First-principles data

ordered Pt2Al2.5In0.5 (No. 8) was studied in HISS (remark: doubtful: it includes the strain energy of another functional's geometry), where its E_mix (ref. Pt2In3 and Pt2Al3, both P-3m1) equals 24.95 meV per atom.